Relaxed structures from a DFT study of the reaction O-In(NMe2)2* + H2O → O-In(NMe2)(OH)* + HNMe2 (co-reactant's ligand exchange; following O-H* + In(NMe2)3 → O-In(NMe2)2* + HNMe2; the grafted In is bonded to one O and one OH of the surface) on hydroxylated rutile SnO2(110), with 4.7 terminal OH and 4.7 bridging OH per nm²

They can include metastable forms and reference structures, such as a clean host or a free molecule. Learned potentials proposed many of the starting structures, and made any amorphous part.

A slab (C4H37InN2O109Sn48), relaxed in r2SCAN+rVV10 with the first 90 atoms held:
201
Lattice="11.7086 0 0 4.0184 10.9974 0 0 0 32.5" pbc="T T F"
H 0.828 0.143 6.003
H 3.453 1.976 6.006
H 6.062 3.806 6
H 8.692 5.643 6.003
H 11.317 7.475 6.007
H 13.927 9.304 6.001
O 2.922 1.295 6.444
O 5.537 3.125 6.444
O 8.164 4.962 6.444
O 10.786 6.794 6.445
O 13.402 8.622 6.445
O 4.319 10.459 6.444
H 6.565 1.755 6.693
H 9.187 3.588 6.692
H 11.807 5.422 6.694
H 2.718 7.256 6.695
H 5.341 9.089 6.694
H 7.963 10.921 6.693
O 7.095 1.01 7.107
O 9.716 2.843 7.107
O 12.337 4.676 7.109
O 3.249 6.51 7.108
O 5.871 8.343 7.108
O 8.492 10.176 7.108
O 9.669 0.12 8.24
O 12.29 1.953 8.241
O 3.202 3.786 8.242
O 5.824 5.618 8.24
O 8.445 7.452 8.241
O 11.066 9.284 8.242
Sn 2.659 1.777 8.392
Sn 5.279 3.61 8.392
Sn 7.901 5.443 8.391
Sn 10.522 7.275 8.392
Sn 13.143 9.109 8.392
Sn 4.056 10.942 8.392
Sn 8.5 1.793 8.464
Sn 11.122 3.626 8.466
Sn 2.034 5.459 8.466
Sn 4.655 7.292 8.465
Sn 7.277 9.125 8.466
Sn 9.898 10.958 8.466
O 4.719 1.633 8.638
O 7.339 3.466 8.635
O 9.961 5.299 8.638
O 12.582 7.132 8.638
O 3.494 8.965 8.635
O 6.116 10.798 8.637
O 7.262 0.776 9.745
O 9.883 2.609 9.745
O 12.504 4.442 9.746
O 3.417 6.274 9.746
O 6.038 8.107 9.745
O 8.659 9.94 9.746
O 11.658 0.071 10.449
O 5.192 3.738 10.449
O 7.813 5.57 10.449
O 2.571 1.904 10.45
O 10.434 7.403 10.45
O 13.056 9.236 10.45
Sn 1.314 0.911 11.747
O 5.114 1.058 11.712
Sn 3.936 2.744 11.747
O 7.735 2.891 11.712
Sn 6.556 4.577 11.747
O 10.356 4.724 11.713
Sn 9.178 6.41 11.747
O 12.977 6.557 11.713
Sn 11.799 8.243 11.747
O 3.89 8.39 11.713
Sn 14.42 10.076 11.748
O 6.511 10.223 11.714
Sn 7.173 0.904 11.802
Sn 9.794 2.737 11.802
Sn 12.415 4.57 11.802
Sn 3.328 6.403 11.802
Sn 5.949 8.236 11.802
Sn 8.57 10.069 11.802
O 9.226 0.759 11.857
O 11.847 2.592 11.857
O 2.76 4.425 11.858
O 5.381 6.258 11.858
O 8.002 8.091 11.858
O 10.623 9.924 11.857
O 2.657 1.782 13.054
O 5.278 3.615 13.054
O 7.899 5.448 13.054
O 10.52 7.28 13.054
O 13.141 9.114 13.054
O 4.054 10.947 13.054
O 7.129 0.961 13.847
O 9.741 2.811 13.845
O 12.361 4.644 13.845
O 3.28 6.474 13.843
O 5.911 8.292 13.847
O 8.535 10.126 13.851
O 12.262 1.998 15.037
O 3.172 3.83 15.04
Sn 11.706 0.02 15.108
O 9.651 0.167 15.06
Sn 2.61 1.845 15.102
Sn 8.465 1.844 15.148
Sn 5.221 3.676 15.111
Sn 7.85 5.511 15.097
Sn 13.707 5.508 15.144
O 5.793 5.659 15.07
Sn 4.624 7.347 15.147
Sn 10.475 7.345 15.097
O 8.42 7.492 15.057
Sn 7.248 9.174 15.146
Sn 13.102 9.186 15.102
O 11.043 9.327 15.072
Sn 5.843 0.009 15.162
O 4.671 1.69 15.167
O 7.281 3.528 15.188
Sn 11.089 3.675 15.153
O 9.909 5.361 15.186
O 12.534 7.199 15.191
O 3.452 9.03 15.175
O 6.071 10.852 15.166
O 7.2 0.861 16.449
O 9.823 2.692 16.444
O 3.355 6.367 16.435
O 12.447 4.531 16.452
O 5.98 8.215 16.457
O 8.578 10.029 16.473
O 2.542 1.918 17.134
O 11.684 0.118 17.168
O 5.117 3.749 17.175
O 7.764 5.625 17.15
O 10.394 7.461 17.154
O 13.067 9.301 17.16
O 5.066 1.085 18.343
O 7.683 2.945 18.261
O 10.303 4.793 18.288
O 12.933 6.621 18.297
O 3.861 8.447 18.3
Sn 6.509 4.599 18.411
Sn 9.146 6.446 18.426
Sn 11.795 8.293 18.4
Sn 1.303 0.986 18.501
Sn 7.132 0.968 18.503
Sn 3.859 2.753 18.503
Sn 9.739 2.808 18.497
Sn 12.372 4.634 18.515
Sn 3.28 6.468 18.477
Sn 5.91 8.268 18.507
Sn 8.542 10.122 18.537
Sn 14.437 10.151 18.462
O 9.2 0.801 18.633
O 11.789 2.658 18.636
O 2.734 4.492 18.643
O 5.351 6.27 18.596
O 10.637 9.951 18.599
O 6.492 10.239 18.552
O 7.976 8.102 18.658
O 2.624 1.818 19.77
O 5.315 3.581 19.812
O 7.913 5.404 19.786
O 10.548 7.28 19.796
O 13.18 9.084 19.795
O 4.06 10.969 19.807
H 5.851 2.846 20.219
H 8.437 4.657 20.196
H 11.078 6.537 20.209
H 13.698 8.349 20.215
O 6.923 1.431 20.47
O 9.445 3.245 20.464
O 12.088 5.103 20.474
O 3.102 6.935 20.461
O 5.53 8.307 20.552
O 8.76 10.192 20.59
H 4.782 7.684 20.691
H 8.829 2.593 20.832
H 9.43 9.522 20.781
H 6.328 0.778 20.868
H 11.48 4.454 20.855
H 2.635 6.231 20.932
H 1.948 1.69 21.343
H 11.307 2.01 21.517
H 7.704 9.94 21.615
In 4.946 10.181 21.568
H 6.936 8.693 22.121
N 1.469 1.289 22.172
O 6.994 9.642 22.306
H 13.73 10.698 22.332
C 11.924 2.023 22.414
H 13.424 8.971 22.537
H 12.137 3.062 22.684
C 13.955 9.836 22.966
H 3.356 1.004 23.059
N 3.675 9.626 23.085
H 11.381 1.548 23.234
C 2.372 1.379 23.33
H 3.561 7.502 23.321
H 2.459 2.419 23.659
C 3.967 8.406 23.807
H 5.046 8.269 23.925
H 13.513 10.023 23.957
H 1.979 0.779 24.152
H 3.534 8.448 24.817

A slab (C4H35InN2O108Sn48), relaxed in r2SCAN+rVV10 with the first 90 atoms held:
198
Lattice="11.7086 0 0 4.0184 10.9974 0 0 0 32.5" pbc="T T F"
H 0.828 0.143 6.004
H 3.453 1.976 6.006
H 6.062 3.806 6
H 8.692 5.643 6.003
H 11.317 7.475 6.007
H 13.927 9.304 6.001
O 2.922 1.295 6.444
O 5.537 3.125 6.444
O 8.164 4.962 6.444
O 10.786 6.794 6.445
O 13.402 8.622 6.445
O 4.319 10.459 6.444
H 6.565 1.755 6.693
H 9.187 3.588 6.692
H 11.807 5.422 6.694
H 2.718 7.256 6.695
H 5.341 9.089 6.694
H 7.963 10.921 6.693
O 7.095 1.01 7.107
O 9.716 2.843 7.107
O 12.337 4.676 7.109
O 3.249 6.51 7.108
O 5.871 8.343 7.108
O 8.492 10.176 7.108
O 9.669 0.12 8.24
O 12.29 1.953 8.241
O 3.202 3.786 8.242
O 5.824 5.619 8.24
O 8.445 7.452 8.241
O 11.066 9.284 8.242
Sn 2.659 1.777 8.392
Sn 5.279 3.61 8.392
Sn 7.901 5.443 8.391
Sn 10.522 7.275 8.392
Sn 13.143 9.109 8.392
Sn 4.056 10.942 8.392
Sn 8.5 1.793 8.464
Sn 11.122 3.626 8.466
Sn 2.034 5.459 8.466
Sn 4.655 7.292 8.465
Sn 7.277 9.125 8.466
Sn 9.898 10.958 8.466
O 4.719 1.633 8.638
O 7.339 3.466 8.635
O 9.961 5.299 8.638
O 12.582 7.132 8.639
O 3.494 8.965 8.635
O 6.116 10.798 8.637
O 7.262 0.776 9.745
O 9.883 2.609 9.745
O 12.504 4.442 9.746
O 3.417 6.274 9.745
O 6.038 8.107 9.745
O 8.659 9.94 9.746
O 11.658 0.071 10.449
O 2.571 1.904 10.45
O 5.192 3.738 10.449
O 7.813 5.571 10.449
O 10.434 7.403 10.45
O 13.055 9.236 10.45
Sn 1.314 0.911 11.747
O 5.114 1.058 11.712
Sn 3.936 2.744 11.747
O 7.735 2.891 11.712
Sn 6.556 4.577 11.747
O 10.356 4.724 11.713
Sn 9.178 6.41 11.747
O 12.977 6.557 11.713
Sn 11.799 8.243 11.747
O 3.89 8.39 11.713
Sn 14.42 10.076 11.748
O 6.511 10.223 11.714
Sn 7.173 0.905 11.802
Sn 9.794 2.737 11.802
Sn 12.415 4.57 11.802
Sn 3.328 6.403 11.802
Sn 5.949 8.236 11.802
Sn 8.57 10.069 11.803
O 9.226 0.759 11.857
O 11.847 2.592 11.857
O 2.76 4.425 11.858
O 5.381 6.258 11.858
O 8.002 8.091 11.858
O 10.623 9.924 11.857
O 2.657 1.782 13.054
O 5.278 3.615 13.054
O 7.899 5.448 13.054
O 10.52 7.281 13.055
O 13.141 9.114 13.055
O 4.054 10.947 13.054
O 7.128 0.96 13.848
O 9.742 2.81 13.845
O 12.362 4.645 13.848
O 3.277 6.474 13.845
O 5.91 8.295 13.845
O 8.537 10.126 13.851
O 12.262 2 15.033
O 3.174 3.834 15.041
Sn 11.707 0.022 15.104
O 9.65 0.164 15.065
Sn 2.61 1.848 15.101
Sn 8.465 1.844 15.147
Sn 5.222 3.676 15.114
Sn 7.848 5.511 15.098
O 5.791 5.659 15.066
Sn 4.622 7.345 15.139
Sn 10.475 7.345 15.099
O 8.419 7.492 15.059
Sn 7.25 9.177 15.146
Sn 13.1 9.184 15.098
O 11.042 9.326 15.073
Sn 5.842 0.009 15.17
O 4.67 1.692 15.166
O 7.281 3.528 15.191
Sn 11.089 3.676 15.156
O 9.907 5.361 15.187
Sn 13.708 5.51 15.152
O 12.534 7.198 15.187
O 3.451 9.031 15.182
O 6.07 10.852 15.163
O 7.204 0.862 16.447
O 9.822 2.692 16.446
O 3.356 6.382 16.448
O 5.978 8.202 16.445
O 12.446 4.538 16.456
O 8.575 10.028 16.477
O 2.536 1.929 17.127
O 11.681 0.126 17.158
O 5.115 3.76 17.179
O 7.759 5.624 17.154
O 10.403 7.448 17.155
O 13.064 9.278 17.156
O 5.067 1.093 18.307
O 7.687 2.941 18.277
O 10.306 4.786 18.29
O 12.939 6.627 18.319
Sn 6.512 4.589 18.418
Sn 9.149 6.438 18.426
Sn 11.782 8.292 18.417
O 3.885 8.459 18.365
Sn 14.419 10.156 18.42
Sn 1.308 0.988 18.498
Sn 7.123 0.964 18.504
Sn 3.856 2.748 18.505
Sn 9.746 2.801 18.504
Sn 12.375 4.635 18.52
Sn 3.287 6.471 18.495
Sn 5.937 8.259 18.484
O 6.461 10.227 18.501
O 9.189 0.797 18.62
O 11.797 2.657 18.626
O 2.738 4.494 18.647
O 5.362 6.275 18.628
O 7.986 8.098 18.648
O 10.634 9.949 18.589
Sn 8.531 10.136 18.553
O 11.698 0 19.781
O 2.638 1.787 19.766
O 5.317 3.573 19.817
O 7.917 5.396 19.79
O 10.545 7.262 19.8
O 13.191 9.087 19.799
H 5.845 2.827 20.22
H 8.441 4.653 20.203
H 11.075 6.519 20.21
H 13.707 8.342 20.204
O 6.879 1.39 20.472
O 9.477 3.234 20.473
O 12.093 5.102 20.478
O 3.13 6.917 20.486
O 5.677 8.275 20.602
O 8.608 10.287 20.562
H 6.269 0.72 20.825
H 5.084 7.513 20.759
H 8.885 2.57 20.856
H 11.5 4.443 20.868
H 2.614 6.229 20.93
H 8.954 9.447 20.887
H 2.793 0.55 21.305
In 4.647 9.92 21.417
H 0.992 1.992 21.765
N 2.205 0.306 22.115
H 13.077 10.233 22.281
H 10.153 0.605 22.506
C 1.557 1.55 22.584
H 7.506 9.784 22.789
H 2.312 2.269 22.91
H 13.878 7.948 22.877
C 13.891 10.625 22.908
N 15.049 9.74 22.978
C 7.051 10.694 23.171
H 0.895 1.314 23.418
H 3.825 0.384 23.478
H 3.825 7.751 23.473
C 14.675 8.426 23.468
H 13.489 10.782 23.918
H 6.42 10.466 24.03
H 14.309 8.51 24.501

A slab (C2H30InNO109Sn48), relaxed in r2SCAN+rVV10 with the first 90 atoms held:
191
Lattice="11.7086 0 0 4.0184 10.9974 0 0 0 32.5" pbc="T T F"
H 0.828 0.143 6.004
H 3.453 1.976 6.006
H 6.062 3.806 6
H 8.692 5.643 6.003
H 11.317 7.475 6.007
H 13.927 9.304 6.001
O 2.922 1.295 6.444
O 5.537 3.125 6.444
O 8.164 4.962 6.444
O 10.786 6.794 6.445
O 13.402 8.622 6.445
O 4.319 10.459 6.444
H 6.565 1.755 6.693
H 9.187 3.588 6.692
H 11.807 5.422 6.694
H 2.718 7.256 6.695
H 5.341 9.089 6.694
H 7.963 10.921 6.693
O 7.095 1.01 7.107
O 9.716 2.843 7.107
O 12.337 4.676 7.109
O 3.249 6.51 7.108
O 5.871 8.343 7.108
O 8.492 10.176 7.108
O 9.669 0.12 8.24
O 12.29 1.953 8.241
O 3.202 3.786 8.242
O 5.824 5.619 8.24
O 8.445 7.452 8.241
O 11.066 9.284 8.242
Sn 2.659 1.777 8.392
Sn 5.279 3.61 8.392
Sn 7.901 5.443 8.391
Sn 10.522 7.275 8.392
Sn 13.143 9.109 8.392
Sn 4.056 10.942 8.392
Sn 8.5 1.793 8.464
Sn 11.122 3.626 8.466
Sn 2.034 5.459 8.466
Sn 4.655 7.292 8.465
Sn 7.277 9.125 8.466
Sn 9.898 10.958 8.466
O 4.719 1.633 8.638
O 7.339 3.466 8.635
O 9.961 5.299 8.638
O 12.582 7.132 8.639
O 3.494 8.965 8.635
O 6.116 10.798 8.637
O 7.262 0.776 9.745
O 9.883 2.609 9.745
O 12.504 4.442 9.746
O 3.417 6.274 9.745
O 6.038 8.107 9.745
O 8.659 9.94 9.746
O 11.658 0.071 10.449
O 2.571 1.904 10.45
O 5.192 3.738 10.449
O 7.813 5.571 10.449
O 10.434 7.403 10.45
O 13.055 9.236 10.45
Sn 1.314 0.911 11.747
O 5.114 1.058 11.712
Sn 3.936 2.744 11.747
O 7.735 2.891 11.712
Sn 6.556 4.577 11.747
O 10.356 4.724 11.713
Sn 9.178 6.41 11.747
O 12.977 6.557 11.713
Sn 11.799 8.243 11.747
O 3.89 8.39 11.713
Sn 14.42 10.076 11.748
O 6.511 10.223 11.714
Sn 7.173 0.905 11.802
Sn 9.794 2.737 11.802
Sn 12.415 4.57 11.802
Sn 3.328 6.403 11.802
Sn 5.949 8.236 11.802
Sn 8.57 10.069 11.803
O 9.226 0.759 11.857
O 11.847 2.592 11.857
O 2.76 4.425 11.858
O 5.381 6.258 11.858
O 8.002 8.091 11.858
O 10.623 9.924 11.857
O 2.657 1.782 13.054
O 5.278 3.615 13.054
O 7.899 5.448 13.054
O 10.52 7.281 13.055
O 13.141 9.114 13.055
O 4.054 10.947 13.054
O 7.125 0.974 13.847
O 9.741 2.814 13.847
O 12.362 4.646 13.848
O 3.277 6.473 13.847
O 5.903 8.298 13.845
O 8.528 10.134 13.845
O 9.639 0.167 15.032
O 12.261 1.998 15.049
O 3.174 3.836 15.025
Sn 5.849 0.013 15.149
Sn 11.692 0.016 15.09
Sn 2.611 1.854 15.087
Sn 5.219 3.677 15.12
Sn 7.848 5.514 15.098
O 5.79 5.656 15.064
Sn 4.617 7.339 15.148
Sn 10.477 7.352 15.101
O 8.42 7.496 15.055
Sn 7.244 9.177 15.14
Sn 13.101 9.189 15.124
O 11.047 9.332 15.064
O 4.67 1.691 15.172
Sn 8.464 1.845 15.152
O 7.279 3.527 15.197
Sn 11.087 3.681 15.154
O 9.908 5.367 15.193
Sn 13.709 5.513 15.153
O 12.536 7.204 15.2
O 3.447 9.025 15.175
O 6.065 10.86 15.185
O 9.818 2.693 16.446
O 5.984 8.189 16.437
O 8.603 10.024 16.446
O 7.207 0.847 16.459
O 12.449 4.536 16.454
O 3.359 6.356 16.459
O 11.602 0.121 17.129
O 2.542 1.982 17.117
O 7.754 5.628 17.15
O 5.1 3.75 17.192
O 10.407 7.482 17.158
O 13.065 9.329 17.199
O 5.073 1.088 18.34
O 7.672 2.941 18.266
O 10.295 4.804 18.269
O 12.941 6.627 18.302
O 3.868 8.442 18.322
O 6.475 10.262 18.343
Sn 1.248 1.012 18.355
Sn 6.499 4.6 18.419
Sn 9.145 6.458 18.417
Sn 11.797 8.309 18.432
Sn 7.141 0.961 18.517
Sn 3.851 2.727 18.535
Sn 9.729 2.822 18.497
Sn 12.359 4.658 18.513
Sn 3.288 6.461 18.518
Sn 5.915 8.279 18.479
Sn 8.523 10.132 18.493
Sn 14.47 10.152 18.545
O 11.783 2.683 18.606
O 5.355 6.278 18.628
O 7.993 8.122 18.623
O 9.214 0.806 18.678
O 2.723 4.462 18.706
O 10.6 9.958 18.696
O 2.6 1.637 19.744
O 5.298 3.563 19.83
O 7.907 5.413 19.775
O 10.548 7.268 19.791
O 13.189 9.083 19.838
O 4.202 10.983 19.781
H 5.841 2.832 20.237
H 8.437 4.673 20.192
H 11.073 6.526 20.209
H 13.713 8.335 20.244
O 6.936 1.465 20.477
O 9.453 3.295 20.454
O 12.067 5.101 20.475
O 3.082 6.96 20.479
O 5.815 8.571 20.494
O 8.225 10.341 20.543
H 5.016 8.143 20.841
H 8.872 2.627 20.851
H 11.438 4.467 20.851
H 6.47 0.771 20.959
H 2.596 6.273 20.954
H 8.461 9.527 21.009
In 6.08 10.762 21.049
H 11.532 2.282 21.338
H 2.144 3.258 21.598
C 11.708 1.849 22.32
H 11.092 0.955 22.407
N 1.416 1.487 22.448
C 2.28 2.674 22.506
H 3.324 2.367 22.574
H 6.368 9.06 22.942
O 6.241 10.012 22.944
H 11.414 2.572 23.089
H 1.548 0.929 23.29
H 2.027 3.293 23.374

A slab (C2H30InNO109Sn48), relaxed in r2SCAN+rVV10 with the first 90 atoms held:
191
Lattice="11.7086 0 0 4.0184 10.9974 0 0 0 32.5" pbc="T T F"
H 0.828 0.143 6.004
H 3.453 1.976 6.006
H 6.062 3.806 6
H 8.692 5.643 6.003
H 11.317 7.475 6.007
H 13.927 9.304 6.001
O 2.922 1.295 6.444
O 5.537 3.125 6.444
O 8.164 4.962 6.444
O 10.786 6.794 6.445
O 13.402 8.622 6.445
O 4.319 10.459 6.444
H 6.565 1.755 6.693
H 9.187 3.588 6.692
H 11.807 5.422 6.694
H 2.718 7.256 6.695
H 5.341 9.089 6.694
H 7.963 10.921 6.693
O 7.095 1.01 7.107
O 9.716 2.843 7.107
O 12.337 4.676 7.109
O 3.249 6.51 7.108
O 5.871 8.343 7.108
O 8.492 10.176 7.108
O 9.669 0.12 8.24
O 12.29 1.953 8.241
O 3.202 3.786 8.242
O 5.824 5.619 8.24
O 8.445 7.452 8.241
O 11.066 9.284 8.242
Sn 2.659 1.777 8.392
Sn 5.279 3.61 8.392
Sn 7.901 5.443 8.391
Sn 10.522 7.275 8.392
Sn 13.143 9.109 8.392
Sn 4.056 10.942 8.392
Sn 8.5 1.793 8.464
Sn 11.122 3.626 8.466
Sn 2.034 5.459 8.466
Sn 4.655 7.292 8.465
Sn 7.277 9.125 8.466
Sn 9.898 10.958 8.466
O 4.719 1.633 8.638
O 7.339 3.466 8.635
O 9.961 5.299 8.638
O 12.582 7.132 8.639
O 3.494 8.965 8.635
O 6.116 10.798 8.637
O 7.262 0.776 9.745
O 9.883 2.609 9.745
O 12.504 4.442 9.746
O 3.417 6.274 9.745
O 6.038 8.107 9.745
O 8.659 9.94 9.746
O 11.658 0.071 10.449
O 2.571 1.904 10.45
O 5.192 3.738 10.449
O 7.813 5.571 10.449
O 10.434 7.403 10.45
O 13.055 9.236 10.45
Sn 1.314 0.911 11.747
O 5.114 1.058 11.712
Sn 3.936 2.744 11.747
O 7.735 2.891 11.712
Sn 6.556 4.577 11.747
O 10.356 4.724 11.713
Sn 9.178 6.41 11.747
O 12.977 6.557 11.713
Sn 11.799 8.243 11.747
O 3.89 8.39 11.713
Sn 14.42 10.076 11.748
O 6.511 10.223 11.714
Sn 7.173 0.905 11.802
Sn 9.794 2.737 11.802
Sn 12.415 4.57 11.802
Sn 3.328 6.403 11.802
Sn 5.949 8.236 11.802
Sn 8.57 10.069 11.803
O 9.226 0.759 11.857
O 11.847 2.592 11.857
O 2.76 4.425 11.858
O 5.381 6.258 11.858
O 8.002 8.091 11.858
O 10.623 9.924 11.857
O 2.657 1.782 13.054
O 5.278 3.615 13.054
O 7.899 5.448 13.054
O 10.52 7.281 13.055
O 13.141 9.114 13.055
O 4.054 10.947 13.054
O 7.125 0.975 13.847
O 9.741 2.814 13.847
O 12.362 4.646 13.848
O 3.277 6.473 13.847
O 5.902 8.298 13.844
O 8.529 10.134 13.845
O 9.639 0.167 15.031
O 12.261 1.998 15.049
O 3.174 3.835 15.025
Sn 5.85 0.014 15.148
Sn 11.692 0.016 15.091
Sn 2.611 1.854 15.087
Sn 5.219 3.677 15.12
Sn 7.848 5.514 15.099
O 5.791 5.656 15.063
Sn 4.618 7.339 15.148
Sn 10.477 7.351 15.101
O 8.42 7.496 15.054
Sn 7.244 9.177 15.139
Sn 13.101 9.19 15.124
O 11.047 9.332 15.064
O 4.67 1.691 15.172
Sn 8.464 1.845 15.153
O 7.279 3.527 15.197
Sn 11.087 3.68 15.154
O 9.908 5.366 15.193
Sn 13.709 5.513 15.152
O 12.536 7.204 15.199
O 3.448 9.025 15.176
O 6.065 10.86 15.186
O 9.819 2.693 16.447
O 5.984 8.191 16.438
O 8.602 10.024 16.445
O 7.207 0.847 16.459
O 12.449 4.535 16.453
O 3.361 6.355 16.458
O 11.603 0.123 17.131
O 2.541 1.98 17.118
O 5.1 3.75 17.191
O 7.754 5.628 17.15
O 10.406 7.482 17.157
O 13.066 9.33 17.198
O 5.073 1.088 18.338
O 7.672 2.941 18.264
O 10.295 4.803 18.27
O 12.942 6.627 18.294
O 3.869 8.442 18.324
Sn 1.249 1.011 18.36
Sn 6.499 4.6 18.42
Sn 9.146 6.457 18.418
Sn 11.798 8.309 18.43
O 6.476 10.262 18.351
Sn 7.14 0.961 18.517
Sn 3.851 2.727 18.535
Sn 9.729 2.821 18.499
Sn 12.359 4.66 18.511
Sn 3.288 6.46 18.516
Sn 5.916 8.277 18.479
Sn 8.526 10.13 18.492
Sn 14.47 10.152 18.546
O 11.783 2.684 18.61
O 5.355 6.278 18.631
O 7.993 8.121 18.623
O 9.214 0.806 18.679
O 2.723 4.462 18.705
O 10.601 9.957 18.694
O 2.6 1.641 19.746
O 5.297 3.564 19.829
O 7.907 5.411 19.775
O 10.551 7.268 19.789
O 13.19 9.081 19.836
O 4.204 10.98 19.784
H 5.84 2.832 20.236
H 8.437 4.669 20.191
H 11.08 6.524 20.204
H 13.714 8.33 20.24
O 6.928 1.465 20.477
O 9.445 3.294 20.456
O 12.072 5.122 20.471
O 3.068 6.956 20.475
O 5.821 8.567 20.496
O 8.236 10.343 20.54
H 8.86 2.628 20.848
H 5.022 8.141 20.847
H 11.451 4.491 20.863
H 2.569 6.272 20.942
H 6.453 0.774 20.954
H 8.481 9.537 21.013
In 6.09 10.748 21.049
H 11.731 2.421 21.197
H 2.403 3.151 21.677
H 11.051 1.167 22.22
C 11.768 1.985 22.191
N 1.41 1.472 22.437
C 2.389 2.558 22.589
H 3.381 2.136 22.754
H 11.491 2.744 22.932
H 6.457 9.077 22.969
O 6.292 10.023 22.951
H 1.422 0.897 23.277
H 2.126 3.202 23.435

A slab (C2H30InNO109Sn48), relaxed in r2SCAN+rVV10 with the first 90 atoms held:
191
Lattice="11.7086 0 0 4.0184 10.9974 0 0 0 32.5" pbc="T T F"
H 0.828 0.143 6.003
H 3.453 1.976 6.006
H 6.062 3.806 6
H 8.692 5.643 6.003
H 11.317 7.475 6.007
H 13.927 9.304 6.001
O 2.922 1.295 6.444
O 5.537 3.125 6.444
O 8.164 4.962 6.444
O 10.786 6.794 6.445
O 13.402 8.622 6.445
O 4.319 10.459 6.444
H 6.565 1.755 6.693
H 9.187 3.588 6.692
H 11.807 5.422 6.694
H 2.718 7.256 6.695
H 5.341 9.089 6.694
H 7.963 10.921 6.693
O 7.095 1.01 7.107
O 9.716 2.843 7.107
O 12.337 4.676 7.109
O 3.249 6.51 7.108
O 5.871 8.343 7.108
O 8.492 10.176 7.108
O 9.669 0.12 8.24
O 12.29 1.953 8.241
O 3.202 3.786 8.242
O 5.824 5.618 8.24
O 8.445 7.452 8.241
O 11.066 9.284 8.242
Sn 2.659 1.777 8.392
Sn 5.279 3.61 8.392
Sn 7.901 5.443 8.391
Sn 10.522 7.275 8.392
Sn 13.143 9.109 8.392
Sn 4.056 10.942 8.392
Sn 8.5 1.793 8.464
Sn 11.122 3.626 8.466
Sn 2.034 5.459 8.466
Sn 4.655 7.292 8.465
Sn 7.277 9.125 8.466
Sn 9.898 10.958 8.466
O 4.719 1.633 8.638
O 7.339 3.466 8.635
O 9.961 5.299 8.638
O 12.582 7.132 8.638
O 3.494 8.965 8.635
O 6.116 10.798 8.637
O 7.262 0.776 9.745
O 9.883 2.609 9.745
O 12.504 4.442 9.746
O 3.417 6.274 9.746
O 6.038 8.107 9.745
O 8.659 9.94 9.746
O 11.658 0.071 10.449
O 5.192 3.738 10.449
O 7.813 5.57 10.449
O 2.571 1.904 10.45
O 10.434 7.403 10.45
O 13.056 9.236 10.45
Sn 1.314 0.911 11.747
O 5.114 1.058 11.712
Sn 3.936 2.744 11.747
O 7.735 2.891 11.712
Sn 6.556 4.577 11.747
O 10.356 4.724 11.713
Sn 9.178 6.41 11.747
O 12.977 6.557 11.713
Sn 11.799 8.243 11.747
O 3.89 8.39 11.713
Sn 14.42 10.076 11.748
O 6.511 10.223 11.714
Sn 7.173 0.904 11.802
Sn 9.794 2.737 11.802
Sn 12.415 4.57 11.802
Sn 3.328 6.403 11.802
Sn 5.949 8.236 11.802
Sn 8.57 10.069 11.802
O 9.226 0.759 11.857
O 11.847 2.592 11.857
O 2.76 4.425 11.858
O 5.381 6.258 11.858
O 8.002 8.091 11.858
O 10.623 9.924 11.857
O 2.657 1.782 13.054
O 5.278 3.615 13.054
O 7.899 5.448 13.054
O 10.52 7.28 13.054
O 13.141 9.114 13.054
O 4.054 10.947 13.054
O 7.125 0.975 13.847
O 9.742 2.813 13.848
O 12.363 4.646 13.848
O 3.278 6.474 13.848
O 5.902 8.298 13.846
O 8.527 10.133 13.846
O 9.636 0.166 15.026
O 12.262 2 15.047
O 3.176 3.837 15.025
Sn 5.849 0.014 15.149
Sn 11.691 0.016 15.083
Sn 2.612 1.856 15.084
Sn 5.221 3.678 15.122
Sn 7.847 5.514 15.101
O 5.791 5.657 15.065
Sn 10.476 7.352 15.101
O 8.42 7.495 15.057
Sn 7.242 9.177 15.144
Sn 13.1 9.188 15.12
O 11.046 9.332 15.063
O 4.671 1.693 15.171
Sn 8.464 1.844 15.153
O 7.281 3.528 15.2
Sn 11.088 3.681 15.156
O 9.908 5.366 15.195
Sn 13.71 5.513 15.154
O 12.535 7.203 15.199
Sn 4.619 7.341 15.153
O 3.446 9.024 15.173
O 6.066 10.862 15.185
O 9.818 2.692 16.448
O 5.984 8.189 16.446
O 8.605 10.022 16.445
O 7.204 0.853 16.462
O 12.449 4.537 16.455
O 3.361 6.356 16.462
O 11.594 0.123 17.11
O 2.547 1.987 17.113
O 5.105 3.755 17.195
O 7.753 5.628 17.156
O 10.406 7.481 17.159
O 13.06 9.323 17.194
Sn 1.251 1.003 18.329
O 5.069 1.092 18.333
O 7.68 2.947 18.292
O 10.293 4.799 18.269
O 12.94 6.626 18.308
O 3.869 8.441 18.322
O 6.475 10.267 18.321
Sn 6.5 4.603 18.429
Sn 9.145 6.457 18.418
Sn 11.794 8.308 18.435
Sn 7.135 0.964 18.523
Sn 3.852 2.733 18.537
Sn 9.737 2.815 18.501
Sn 12.36 4.657 18.515
Sn 3.29 6.462 18.523
Sn 5.913 8.29 18.497
Sn 8.522 10.133 18.491
Sn 14.46 10.15 18.526
O 11.793 2.677 18.603
O 7.989 8.121 18.634
O 9.205 0.805 18.674
O 2.726 4.466 18.704
O 5.362 6.287 18.652
O 10.597 9.957 18.693
O 2.59 1.65 19.742
O 4.18 10.985 19.742
O 5.298 3.565 19.832
O 7.915 5.411 19.786
O 10.549 7.262 19.794
O 13.187 9.084 19.832
H 5.841 2.83 20.24
H 8.444 4.683 20.21
H 11.072 6.519 20.211
H 13.711 8.336 20.24
O 6.908 1.453 20.482
O 9.535 3.265 20.475
O 12.048 5.065 20.48
O 3.075 6.967 20.48
O 5.817 8.638 20.519
O 8.214 10.359 20.53
H 11.373 4.453 20.813
H 6.392 0.778 20.94
H 8.968 2.601 20.893
H 5.033 8.195 20.881
H 2.603 6.276 20.963
H 8.44 9.543 20.996
In 6.054 10.831 21.06
H 12.259 2.12 21.152
N 0.869 1.606 21.971
H 10.758 0.575 22.076
H 2.56 2.832 22.134
C 11.402 1.159 22.732
C 1.748 2.476 22.767
O 6.315 10.331 23.002
H 10.839 2.015 23.12
H 6.611 9.421 23.094
H 12.907 3.337 23.16
H 11.741 0.536 23.558
H 2.155 1.893 23.592
